Q: What does DFT-PBEsol give for the (11$\bar{2}$0) face of NaAgCdSe$_{2}$ (space group No. 156) (6.5 Å slab)?
A: The surface energy γ is 0.38 J m⁻².

Q: What does hybrid DFT (HSE06) give for the (11$\bar{2}$0) face of Ti$_{4}$AlSiC$_{2}$ (space group No. 187) (6.1 Å slab) (remark: doubtful: it includes the strain energy of another functional's geometry)?
A: The surface energy γ is 2.62 J m⁻².

Task: estimate the mBEEF result for the (110) face of zinc blende ZnPo (20.0 Å slab) (remark: doubtful: it includes the strain energy of another functional's geometry).
Answer: surface energy γ 0.24 J m⁻²

Q: What does HISS+SOC give for the (100) face of AuAsO$_{3}$ (space group No. 12) (4.8 Å slab) (remark: doubtful: it includes the strain energy of another functional's geometry)?
A: The surface energy γ is 0.34 J m⁻².

Q: What does MACE-MPA-0 (machine-learned potential) give for the (0001) face of Fe$_{9}$PtPd$_{2}$ (space group No. 164) (19.1 Å slab)?
A: The surface energy γ is 1.75 J m⁻².

Q: What does PET-OMat-S (machine-learned potential) give for the (001) face of Sc$_{2}$InN$_{3}$ (space group No. 129) (13.6 Å slab)?
A: The surface energy γ is 0.60 J m⁻².

Q: What does DFT-PBEsol give for the (010) face of CaMg$_{5}$Cu$_{2}$ (space group No. 71) (8.2 Å slab)?
A: The surface energy γ is 0.81 J m⁻².

Q: What does DFT (LDA) give for the (100) surface of Mo2CoNi (space group I4/mmm) (7.4 Å film) (remark: doubtful: it includes the strain energy of another functional's geometry)?
A: The surface energy γ is 3.15 J m⁻².

Task: estimate the PET-OMat-S (machine-learned potential) result for the (110) face of NbFeIrAl (space group No. 216) (8.6 Å slab).
Answer: surface energy γ 1.99 J m⁻²

Q: What does r²SCAN+SOC give for the (100) face of Ag$_{2}$CuInSe$_{4}$ (space group No. 121) (3.6 Å slab) (remark: doubtful: it includes the strain energy of another functional's geometry)?
A: The surface energy γ is 0.21 J m⁻².

Q: What does DFT (r2SCAN) give for the (101) face of Cr$_{3}$B$_{2}$ (space group No. 127) (6.3 Å slab) (remark: doubtful: it includes the strain energy of another functional's geometry)?
A: The surface energy γ is 3.33 J m⁻².

Task: estimate the DFT-PBEsol result for the (100) surface of Mg4ZnIn5 (space group P-1) (10.1 Å film).
Answer: surface energy γ 0.65 J m⁻²

Task: estimate the MACE-MPA-0 (machine-learned potential) result for the (110) face of RuNi$_{4}$Ga$_{5}$ (space group No. 123) (6.2 Å slab).
Answer: surface energy γ 1.09 J m⁻²

Task: estimate the PET-OMat-S (machine-learned potential) result for the (100) face of MnNbO$_{4}$ (space group No. 119) (5.8 Å slab).
Answer: surface energy γ 0.51 J m⁻²

Task: estimate the DFT (LDA) result for the (10$\bar{1}$0) face of YGa$_{3}$Al$_{2}$ (space group No. 164) (15.7 Å slab) (remark: doubtful: it includes the strain energy of another functional's geometry).
Answer: surface energy γ 1.18 J m⁻²

Task: estimate the hybrid DFT (HSE06) result for the (110) surface of Zr4CoAg (space group P4/mmm) (6.8 Å film) (remark: doubtful: it includes the strain energy of another functional's geometry).
Answer: surface energy γ 1.86 J m⁻²

Q: What does PET-OMat-S (machine-learned potential) give for the (11$\bar{2}$0) face of SrHgPb (space group No. 186) (7.5 Å slab)?
A: The surface energy γ is 0.48 J m⁻².

Task: estimate the DFT (r2SCAN) result for the (100) surface of ZrVSb (space group I4/mmm) (8.0 Å film).
Answer: surface energy γ 1.62 J m⁻²

Task: estimate the DFT-PBEsol result for the (11$\bar{2}$0) face of SrAuP (space group No. 194) (6.5 Å slab).
Answer: surface energy γ 0.96 J m⁻²

Task: estimate the DFT (LDA) result for the (001) face of TaIrSi (space group No. 62) (3.6 Å slab) (remark: doubtful: it includes the strain energy of another functional's geometry).
Answer: surface energy γ 2.92 J m⁻²

Task: estimate the DFT-PBEsol result for the (10$\bar{1}$0) face of Y$_{3}$Ir$_{2}$AgIn$_{3}$ (space group No. 189) (13.1 Å slab).
Answer: surface energy γ 1.42 J m⁻²

Task: estimate the hybrid DFT (HSE06) result for the (110) surface of Rh4Co (space group I4/m) (12.5 Å film) (remark: doubtful: it includes the strain energy of another functional's geometry).
Answer: surface energy γ 2.27 J m⁻²

Q: What does DFT (LDA) give for the (010) surface of K3BiO4 (space group P-1) (12.3 Å film) (remark: doubtful: it includes the strain energy of another functional's geometry)?
A: The surface energy γ is 0.62 J m⁻².

Q: What does PET-MAD-S 1.6 (machine-learned potential) give for the (110) surface of La3ScZn4 (space group P4/mmm) (4.9 Å film)?
A: The surface energy γ is 0.90 J m⁻².